Simulation summary

Within r²SCAN, Ag2AsPSe2 in #11 (1:1 superlattice) is found to have a density ρ of 5.519 g/cm³, a mean nearest-neighbor separation of 2.367 Å, a cell parameter a of 6.076 Å, a b lattice parameter of 3.805 Å, a length of lattice vector c of 12.49 Å and a conventional-cell β of 91.71 °. Cr2Mn3Al in #123 was studied in PBEsol, where its calculated band gap equals 0.00 eV. Ti2SeS in P-6m2 (3 + 3 superlattice) was studied in HSE06, where its calculated band gap equals 0.00 eV. MnPd4Cu3 in #123 was studied in PET-OMat-S (machine-learned potential), where its single-crystal elastic constant C44 equals 91.47 GPa, its Voigt-Reuss-Hill Poisson ratio ν_VRH equals 0.368, its isotropic aggregate VP equals 4.455 km s⁻¹, its isotropic aggregate VS equals 2.033 km s⁻¹ and its elastic-constant Debye temperature TD equals 283.5 K.